Simulation summary

A (100) slab of SiGeN₂O [P2₁] (9.5 Å thick film) was studied in HSE06@PBE, where its computed minimum direct band gap equals 4.730 eV.

A (100)-oriented slab of Na₂Au₃ (approximately 7 Å thick, with Ag on the outermost Au sites) was studied in PBE, where its E_vac − EF equals 3.7 eV.

Within PBE+D3(BJ), neutral interstitial Ga in ordered Ga₀.₅Al₀.₅As [R3m] (supercell of 32 atoms) is found to have a computed gap between the highest occupied and lowest unoccupied levels of 0.000 eV.

A Sb-for-Sn substitution in CdSnF₆ [R-3] (1 in every 4 substituted) was studied in PET-OMat-S (machine-learned potential), where its substitution energy equals 1.3 eV.

ordered Cd₀.₅Zn₀.₅Al₁.₅Ga₀.₅O₄ [P-1] was studied in MACE-MPA-0 (machine-learned potential), where its ΔHf equals -2.3 eV per atom.

Within PET-OMAD-S (machine-learned potential), a (001) slab of γ-lithium metaaluminate (7.8 Å thick film) is found to have a surface formation energy of 1.7 J/m^2.

AuAgAl [R3m] was studied in r2SCAN+rVV10 (remark: doubtful: it includes the strain energy of another functional's geometry), where its ΔHf equals -0.1 eV per atom.

Within PET-OMAD-S (machine-learned potential), a (010) slab of AlIn₅As₆ [Cm] (12.7 Å thick film) is found to have a surface formation energy of 0.5 J/m^2.

Within HSE06@PBE, the (11-20) surface of SnGeSeTe [R3m] (8.4 Å film) is found to have an ionization potential of 4.8 eV.

GaS (gallium(II) sulfide) [P-6m2] was studied in PBE+D3(BJ), where its mh* (harmonic average over directions) equals 0.395 m_0.

Within PBE, a (100) slab of Pt₂Si (diplatinum silicide) [I4/mmm] (3.9 Å thick film) is found to have an E_vac − EF of 5.4 eV. Measurements on Pt2Si (I4/mmm) find a work function of 5.6 eV (approximate mid-value of reported values).

A sheet of BiSbSeTe2 [Pm] (2 layers) was studied in r2SCAN+D3(BJ), where its electron band mass equals 0.14 m_0.

WAlSb [Fmm2] was studied in PBE, where its DOS within ~0.4 eV of EF equals 0.191 states/eV per atom.

A (11-20) slab of WSiC₂ [R3m] (7.7 Å thick film) was studied in PBEsol, where its surface formation energy equals 2.2 J/m^2.

A (11-20) slab of HfAl [P-6m2] (6.1 Å thick film) was studied in PBE, where its E_vac − EF equals 3.3 eV.

In₂AlSbAs₂ [I-4m2] ((001) biaxial strain ε∥ = -3%, ordered-cell indexing) was studied in PBE, where its lattice parameter along the a axis equals 4.241 Å and its c lattice constant equals 19.01 Å.